| compound | space group | system | method | remark | γ<sub>surf</sub> [J/m²] |
|---|---|---|---|---|---|
| orthorhombic CdHg<sub>4</sub>SSe<sub>4</sub>(010) slab | Imm2 | film thickness 8.6 Å | r2SCAN | - | 0.21 |
| cubic TiTaW<sub>2</sub>(110) slab | F-43m | film thickness 11.2 Å | MACE-MPA-0 (machine-learned potential) | - | 2.48 |
| CoSn4 | Ccce | (110) surface, 5.4 Å film | r2SCAN | - | 0.51 |
| tetragonal Ag<sub>7</sub>Al(100) slab | I4/mmm | film thickness 6.1 Å | HSE06 | doubtful: it includes the strain energy of another functional's geometry | 0.91 |
| rhombohedral Mg<sub>3</sub>Zr<sub>2</sub>(10-11) slab | R-3m | film thickness 11.0 Å | HSE06 | doubtful: it includes the strain energy of another functional's geometry | 1.27 |
| trigonal Y<sub>2</sub>SSeH<sub>2</sub>(11-20) slab | P-3m1 | film thickness 9.4 Å | r2SCAN | - | 1.11 |
| CaMgGe | Pnma | (001) surface, 12.4 Å film | HSE06 | - | 0.88 |
| Hf3Zr2CN4 | I4/mmm | (110) surface, 9.1 Å film | r2SCAN | doubtful: it includes the strain energy of another functional's geometry | 1.64 |
| rhombohedral CaPdZnGa(11-20) slab | R3m | film thickness 6.5 Å | SevenNet-0 (machine-learned potential) | - | 0.79 |
| hexagonal CrIr<sub>3</sub>(0001) slab | P6<sub>3</sub>/mmc | film thickness 6.4 Å | vdW-DF-C09 | doubtful: it includes the strain energy of another functional's geometry | 3.52 |
| monoclinic Zr<sub>2</sub>TiN<sub>2</sub>(010) slab | C2/m | film thickness 4.6 Å | r2SCAN+SOC | doubtful: it includes the strain energy of another functional's geometry | 1.68 |
| tetragonal ZrV<sub>2</sub>Ga<sub>4</sub>(101) slab | I4/mmm | film thickness 4.0 Å | r2SCAN+D3(BJ)-ATM | - | 1.77 |
| orthorhombic Pd<sub>4</sub>Au(001) slab | Immm | film thickness 20.8 Å | optPBE-vdW | doubtful: it includes the strain energy of another functional's geometry | 1.79 |
| VW2Si6 | C222 | (001) surface, 19.3 Å film | r2SCAN+SOC | doubtful: it includes the strain energy of another functional's geometry | 2.19 |
| CrBr2 | P42/mnm | (001) surface, 3.7 Å film | PET-OMat-S+D3(BJ) (machine-learned potential) | - | 0.35 |
| CrFe2Pd8 | C2/m | (001) surface, 11.6 Å film | HSE06 | not the ground state; doubtful: it includes the strain energy of another functional's geometry | 1.62 |
| tetragonal MnPdGa<sub>2</sub>(110) slab | P4/mmm | film thickness 3.9 Å | PBEsol | - | 1.40 |
| Rb3As2 | C2/c | (110) surface, 12.6 Å film | HISS | doubtful: it includes the strain energy of another functional's geometry | 0.16 |
| Hf2ZrNbN4 | R-3m | (11-20) surface, 4.7 Å film | PBEsol | - | 2.88 |
| Zr2NiCu | P21/m | (001) surface, 17.8 Å film | PBEsol | - | 2.15 |
| tetragonal Ni<sub>4</sub>CuAl<sub>3</sub>(110) slab | P4/mmm | film thickness 10.2 Å | LDA | doubtful: it includes the strain energy of another functional's geometry | 2.05 |
| trigonal AgCu<sub>4</sub>Al<sub>3</sub>(11-20) slab | P3m1 | film thickness 5.5 Å | HISS | doubtful: it includes the strain energy of another functional's geometry | 1.14 |
| orthorhombic Pd<sub>3</sub>CuZn(010) slab | Cmcm | film thickness 8.3 Å | PBEsol | - | 1.88 |
| Fe5Pt2PdNi2 | Pmmm | (110) surface, 8.5 Å film | HSE12s | doubtful: it includes the strain energy of another functional's geometry | 1.42 |
| tetragonal Ca<sub>4</sub>SnP(101) slab | P4/mmm | film thickness 16.4 Å | r2SCAN+SOC | doubtful: it includes the strain energy of another functional's geometry | 0.53 |
| orthorhombic WPt<sub>2</sub>(001) slab | Cmcm | film thickness 11.3 Å | HSE06 | doubtful: it includes the strain energy of another functional's geometry | 2.19 |
| trigonal HfTaN<sub>2</sub>(10-10) slab | P-3m1 | film thickness 7.7 Å | r2SCAN | - | 1.78 |
| Mg3PtPd | Cmcm | (110) surface, 8.8 Å film | optPBE-vdW | doubtful: it includes the strain energy of another functional's geometry | 1.17 |
| Sc2TiB6 | P6/mmm | (10-10) surface, 13.9 Å film | r2SCAN+D3(BJ)-ATM | - | 3.33 |
| tetragonal BaAlGeF(101) slab | P4/nmm | film thickness 7.7 Å | PET-OMat-S (machine-learned potential) | - | 0.58 |
| tetragonal ScZr<sub>3</sub>Cu<sub>4</sub>(110) slab | P4/mmm | film thickness 4.5 Å | r2SCAN+SOC | doubtful: it includes the strain energy of another functional's geometry | 1.59 |
| rhombohedral CdHg<sub>3</sub>ZnTe<sub>5</sub>(11-20) slab | R3m | film thickness 4.5 Å | PET-OMat-S (machine-learned potential) | - | 0.10 |